Calculated properties

1. zinc selenide (No. 225), (001) plane strained biaxially by +2%: DFT-HSE06 theoretical band gap 0.00 eV [measured: unstrained ZnSe (zincblende, F-43m): band gap 2.7 eV (298 K)]
2. LuNi2Ge2 (No. 69): DFT-HSE06 theoretical band gap 0.00 eV
3. Ag2InScO4 (No. 164): DFT-HSE06 theoretical band gap 2.18 eV
4. MgAuCu2 (No. 139): HISS+SOC theoretical band gap 0.00 eV
5. Ga2AlBSb4 (No. 156), (0001) plane strained biaxially by +1%: DFT-HSE06 theoretical band gap 0.00 eV
6. Sr2Ca2Mg2P2BiSb (Cm): DFT-r2SCAN theoretical band gap 1.07 eV
7. Mg3Zn3Se5Te (No. 156): PBEsol0+SOC theoretical band gap 2.05 eV
8. SrLuAgSe3 (No. 12): DFT-HSE06 theoretical band gap 1.62 eV
9. Au3Ni (No. 194): DFT-HSE06 theoretical band gap 0.00 eV
10. ZrPtPdIn (No. 44): GAM theoretical band gap 0.00 eV
11. LaZnPO (No. 166): DFT-HSE06 theoretical band gap 1.97 eV [measured: LaZnPO (phase not stated): optical gap 1.7 eV (direct allowed; weak absorption tail below 3 eV, assigned with bulk data and calculations, optical absorption)]
12. InAl2P3 (No. 156), pressurized to 2 GPa: DFT-r2SCAN theoretical band gap 1.51 eV